Simulation summary

Compound & Space group & Case & Functional & Result \\
\hline
Cu3 Ni4 W1 & I4/mmm & - & EAM (force field) & elastic constant C$_{44}$ 122.0 GPa; ν$_H$ 0.344; longitudinal wave velocity of the polycrystalline aggregate 4.485 km s⁻¹; transverse sound velocity v$_t$ of the polycrystalline aggregate 2.188 km s⁻¹; elastic-constant Debye temperature T$_D$ 322.7 K \\
Ru3 Ta1 & Pm-3m & at the lattice parameters of VRu$_3$ & DFT (r2SCAN) & elastic constant C$_{44}$ 242.1 GPa; ν$_H$ 0.314; longitudinal wave velocity of the polycrystalline aggregate 6.587 km s⁻¹; transverse sound velocity v$_t$ of the polycrystalline aggregate 3.431 km s⁻¹; elastic-constant Debye temperature T$_D$ 480.6 K \\
Ge4 S1 Te3 & R3m & - & DFT (PBEsol) & elastic constant C$_{44}$ 46.81 GPa; ν$_H$ 0.232; longitudinal wave velocity of the polycrystalline aggregate 3.800 km s⁻¹; transverse sound velocity v$_t$ of the polycrystalline aggregate 2.246 km s⁻¹; elastic-constant Debye temperature T$_D$ 253.4 K \\
Cd1 F6 Ir1 & R-3 & - & SevenNet-0 (machine-learned potential) & elastic constant C$_{44}$ 20.31 GPa; ν$_H$ 0.203; longitudinal wave velocity of the polycrystalline aggregate 2.418 km s⁻¹; transverse sound velocity v$_t$ of the polycrystalline aggregate 1.477 km s⁻¹; elastic-constant Debye temperature T$_D$ 194.5 K \\
TaSi7C8 & P3m1 & - & PET-OMat-S (machine-learned potential) & elastic constant C$_{44}$ 71.30 GPa; ν$_H$ 0.249; longitudinal wave velocity of the polycrystalline aggregate 9.050 km s⁻¹; transverse sound velocity v$_t$ of the polycrystalline aggregate 5.232 km s⁻¹; elastic-constant Debye temperature T$_D$ 778.6 K \\
Cd4AgAl3 & P4/mmm & - & PET-MAD-S 1.6 (machine-learned potential) & elastic constant C$_{44}$ 12.82 GPa; ν$_H$ 0.382; longitudinal wave velocity of the polycrystalline aggregate 3.760 km s⁻¹; transverse sound velocity v$_t$ of the polycrystalline aggregate 1.645 km s⁻¹; elastic-constant Debye temperature T$_D$ 207.2 K \\
MoCu3Se4 & P-43m & - & hybrid DFT (HSE06) & elastic constant C$_{44}$ 17.85 GPa \\
Al4 As6 B1 Ga1 & P3m1 & - & GFN1-xTB (tight binding) & elastic constant C$_{44}$ 25.36 GPa; ν$_H$ 0.323; theoretical Vickers hardness (H$_v$, empirical model) 4.531 GPa; longitudinal wave velocity of the polycrystalline aggregate 5.176 km s⁻¹; transverse sound velocity v$_t$ of the polycrystalline aggregate 2.647 km s⁻¹; elastic-constant Debye temperature T$_D$ 322.0 K \\
Cs4 Li1 O2 Rb1 Se1 & P4/mmm & - & SevenNet-l3i5 (machine-learned potential) & elastic constant C$_{44}$ 6.58 GPa; ν$_H$ 0.331; longitudinal wave velocity of the polycrystalline aggregate 2.731 km s⁻¹; transverse sound velocity v$_t$ of the polycrystalline aggregate 1.371 km s⁻¹; elastic-constant Debye temperature T$_D$ 138.4 K \\
HfNi6Sb & P4/mmm & - & SevenNet-l3i5 (machine-learned potential) & elastic constant C$_{44}$ 75.83 GPa; ν$_H$ 0.354; longitudinal wave velocity of the polycrystalline aggregate 5.072 km s⁻¹; transverse sound velocity v$_t$ of the polycrystalline aggregate 2.413 km s⁻¹; elastic-constant Debye temperature T$_D$ 344.9 K \\
C2 In2 Ti1 Zr3 & P3m1 & - & SevenNet-l3i5 (machine-learned potential) & elastic constant C$_{44}$ 44.49 GPa; ν$_H$ 0.301; longitudinal wave velocity of the polycrystalline aggregate 5.137 km s⁻¹; transverse sound velocity v$_t$ of the polycrystalline aggregate 2.740 km s⁻¹; elastic-constant Debye temperature T$_D$ 348.5 K \\
MgNi4Zn3 & P4/mmm & - & MACE-MPA-0 (machine-learned potential) & elastic constant C$_{44}$ 96.23 GPa; ν$_H$ 0.326; longitudinal wave velocity of the polycrystalline aggregate 5.053 km s⁻¹; transverse sound velocity v$_t$ of the polycrystalline aggregate 2.570 km s⁻¹; elastic-constant Debye temperature T$_D$ 369.2 K \\
Al4 Ni5 W1 & P4/mmm & - & PET-OMat-S (machine-learned potential) & elastic constant C$_{44}$ 133.7 GPa; ν$_H$ 0.319; longitudinal wave velocity of the polycrystalline aggregate 5.877 km s⁻¹; transverse sound velocity v$_t$ of the polycrystalline aggregate 3.028 km s⁻¹; elastic-constant Debye temperature T$_D$ 438.0 K \\
As2 Cu2 Lu1 & P-3m1 & - & MACE-MPA-0 (machine-learned potential) & elastic constant C$_{44}$ 22.16 GPa; ν$_H$ 0.345; longitudinal wave velocity of the polycrystalline aggregate 4.184 km s⁻¹; transverse sound velocity v$_t$ of the polycrystalline aggregate 2.036 km s⁻¹; elastic-constant Debye temperature T$_D$ 258.8 K \\
Al4 As5 B1 & I-4m2 & - & PET-OMAD-S (machine-learned potential) & elastic constant C$_{44}$ 52.15 GPa; ν$_H$ 0.265; theoretical Vickers hardness (H$_v$, empirical model) 6.390 GPa; longitudinal wave velocity of the polycrystalline aggregate 5.808 km s⁻¹; transverse sound velocity v$_t$ of the polycrystalline aggregate 3.287 km s⁻¹; elastic-constant Debye temperature T$_D$ 395.0 K \\
Co2 Fe1 In1 N1 & P4/mmm & - & PET-OMat-S (machine-learned potential) & elastic constant C$_{44}$ 80.51 GPa; ν$_H$ 0.246; longitudinal wave velocity of the polycrystalline aggregate 5.431 km s⁻¹; transverse sound velocity v$_t$ of the polycrystalline aggregate 3.150 km s⁻¹; elastic-constant Debye temperature T$_D$ 462.0 K \\